DFT results

Crystal; System; Theory; Remark; Peak cross-section of the O K-edge absorption (1st of 3 peaks) [Mb]; Peak cross-section of the O K-edge absorption (2nd of 3 peaks) [Mb]; Peak cross-section of the O K-edge absorption (3rd of 3 peaks) [Mb]
amorphous InGaZnO4 of low density (4.75 g/cm³); O atom (neighbours Ga at 1.83 Å (which has 4 O), Ga at 1.96 Å (5 O), In at 2.10 Å (6 O)), defect-free, quenched sample 6, 1 eV broadening, energy scale calibrated to ZnO's measured peak; r2SCAN with a full core hole; "not checked against measurements; a learned potential made the glass"; 0.94; 0.95; 0.78
amorphous In-Ga-Zn oxide (In:Ga:Zn = 4:1:1); "O atom (neighbours Ga at 1.82 Å (which has 4 O), In at 2.10 Å (4 O), In at 2.14 Å (5 O); 2.39 Å from the defect) at an O vacancy (charge 0; the missing O was bonded to 2 In and 1 Ga; nearest metals Ga at 1.6 Å, In at 1.8 Å, In at 2.5 Å, In at 3.3 Å and In at 3.5 Å), 1 eV broadening, energy scale calibrated to ZnO's measured peak"; r2SCAN with a full core hole; "not checked against measurements; a learned potential made the glass"; 1.17; 0.67; 0.46